First-principles data

Experimentally, HfC (Fm-3m) has a bulk modulus of 242 GPa (B1 NaCl, 298 K).
Q: What does PBE+D3 give for rock salt HfC?
A: The bulk elastic modulus is 244 GPa.